First-principles data

When monoclinic InAl4BP6 in Cm is calculated with DFT-r2SCAN, the ΔH_f is -0.5 eV per atom.